First-principles data

[GeF₆]²⁻(aq), singlet with an octahedral ligand arrangement
functional: ωB97M-V/SMD//B3LYP-D4 with no outer waters
Ge–F Wiberg bond index: 0.51